At the SOGGA level, Ag₅Se (space group P6̄2m) shows a near-Fermi-level density of states (DOS, window half-width ≈ 0.4 eV) of 0.206 states/eV per atom.
At the DFT (PBEsol) level, the (110) surface of Ti2TaNbC4 (space group P4mm) (6.6 Å film) shows a near-Fermi-level density of states (DOS, window half-width ≈ 0.2 eV) of 0.227 states/eV per atom.
At the DFT (PBEsol) level, Ni₂ZrSi₂ (space group I4/mmm) shows a near-Fermi-level density of states (DOS, window half-width ≈ 0.4 eV) of 0.607 states/eV per atom.
At the DFT (PBEsol) level, an In₃Ir(110) slab (space group Pnma) (film 8.3 angstroms in thickness) shows an E_vac − EF of 4.19 eV.
At the DFT (r2SCAN) level, a Hg₃STe₂(100) slab (space group Imm2) (film 4.5 angstroms in thickness) shows a mean nearest-neighbour distance of 2.590 angstrom, an extent of the slab's atomic coordinates along the surface normal of 3.005 angstrom and a min. internuclear distance of 2.485 angstrom.
At the SG4 level, a neutral Al-on-Y antisite in YScPt4Al2 (space group P-6m2) (32-atom cell, from the pure elements) (remark: doubtful: it includes the strain energy of another functional's geometry) shows an E_f of 1.78 eV.
At the r2SCAN+rVV10+SOC level, the (100) surface of Pd7Au5 (space group C2/m) (19.2 Å film) (remark: doubtful: it includes the strain energy of another functional's geometry) shows a surface formation energy of 1.76 J m⁻².
At the MS0 level, a neutral selenium-site vacancy (6-fold site) in Y₆CaSe₈ (space group Fm3̄m) (pure-element reservoirs, 60-atom supercell) (remark: doubtful: it includes the strain energy of another functional's geometry) shows an E_f of 3.74 eV.